First-principles data

When the recoil ejection of S from the surface of monoclinic HfO2(-111), initially bare, with O replaced by S at 3.1 per nm² (outermost S atom with 2 S-Hf bonds to the surface, 7.964 eV recoil along the outward surface normal, 1.31 nm² cell, 0 K, single trajectory) is calculated with r2SCAN molecular dynamics, the ΔPE at 7.99 fs is 1.28 eV, the ΔPE at 17.16 fs is 3.33 eV, the ΔPE at 26.46 fs is 4.82 eV, the ΔPE at 40.28 fs is 5.79 eV, the ΔPE at 56.77 fs is 6.16 eV and the ΔPE at 74.75 fs is 6.50 eV.